According to r2SCAN+rVV10, lone Mg adatom on a suspended h-BN sheet, one layer thick, with a tetravacancy of one N and its three neighbours, its 6 edge atoms replaced by O (transition state for permeation through the layer) (remark: the saddle is unconfirmed) has a deformation energy of the sheet of 0.06 eV.
According to r2SCAN meta-GGA, C (Fd-3m) (uniaxial tension along [111] superimposed on a constant hydrostatic pressure of 4 GPa, other stress components relaxed, stress and strain relative to the hydrostatic state) has an ε<sub>trans</sub> along [1-10] at ε<sub>axial</sub> = +13.2% of -0.5 %, an ε<sub>trans</sub> along [1-10] at ε<sub>axial</sub> = +13.8% of -0.6 %, an ε<sub>trans</sub> along [1-10] at ε<sub>axial</sub> = +14.4% of -0.6 % and an ε<sub>trans</sub> along [1-10] at ε<sub>axial</sub> = +15% of -0.7 %.
At the r2SCAN+rVV10 level, single Na atom on freestanding pristine hexagonal bilayer SiO<sub>2</sub> (remark: this method missed its lab check) shows an adsorption energy at the most stable site, relative to the isolated atom (positive = bound) of 0.21 eV, a saddle-point energy for permeation relative to the free atom of 0.49 eV, a relative energy of the deepest site (zero: Na atom in its bulk) of 0.92 eV and a ΔE<sub>TS</sub> for passing through the sheet (ref. bulk Na) of 1.62 eV.
According to harmonic transition-state theory on RPBE//rev-vdW-DF2, the reaction Al(CH3)(Cp)* → Al(Cp)* + CH3* on Al-terminated RuAl(100) (remark: the saddle has no imaginary mode on a rigid slab) has a log10 of the forward rate constant in s⁻¹ at 200 °C of 9.5, a log10 of the forward rate constant in s⁻¹ at 300 °C of 10.2, a log10 of the forward rate constant in s⁻¹ at 400 °C of 10.7 and a log10 k<sub>b</sub> (s⁻¹ per site, unit coverages) at 300 °C of 7.2.
At the r2SCAN ΔSCF on r2SCAN+rVV10 geometries level, a Cl atom (in Cl3Hf; bonded to Hf, and to 2 La of the surface) of the adsorbed product of the step HfCl4 → HfCl3* + Cl* on bare hexagonal La2O3(0001) (coverage 0.83 per nm²) (remark: its lab check passed, but had no case like this; the product may have lower forms; a little less sure, as it converged slowly) shows a Cl 2p3/2 core ionization energy (relative to the vacuum level of the surface with no adsorbate, calibrated using one experimental peak) of 203.23 eV.
According to harmonic transition-state theory on RPBE//rev-vdW-DF2, the bond scission of adsorbed CH<sub>2</sub>CCH<sub>2</sub> that gives CH<sub>2</sub>CCH* and H* on ruthenium (0001) has a log10 of the forward rate constant in s⁻¹ at 200 °C of 9.3, a log10 of the forward rate constant in s⁻¹ at 300 °C of 10.0, a log10 of the forward rate constant in s⁻¹ at 400 °C of 10.4, a log10 k<sub>b</sub> (s⁻¹ per site, unit coverages) at 300 °C of 5.2 and a log10 of the reactive uptake coefficient per gas-surface collision at T = 300 °C of 0.0.
According to DFT (PBEsol), MnP-type ZrTe (Pnma) (r2SCAN structure, axes b < c < a) has a ballistic-limit conductance per cross-sectional area, current crossing the (111) plane of 0.222 ×10¹⁵ S/m².
At the r2SCAN+rVV10 level, a gain peak (mostly the O-H stretch of weakly hydrogen-bonded OH bonded to Si; the higher in wavenumber of 2 such) in the infrared difference spectrum (after less before, reacting groups only, field normal to the surface, 20 cm-1 line width) of the step O-H* + Si(nPr)Cl3 → O-Si(nPr)Cl2* + HCl on OH-terminated α-cristobalite SiO<sub>2</sub>(101) with 4.9 single Si-OH groups per nm² (cell area 1.6 nm²) (remark: not checked against measurements; the product may have lower forms) shows an IR intensity gained per cell (single-line equivalent at equal height) of 48 km/mol.